Simulation summary

Calculations on Sr2PtGe2 (space group C2/m, No. 12) with DFT (r2SCAN) yield a formation energy of -0.8 eV/atom.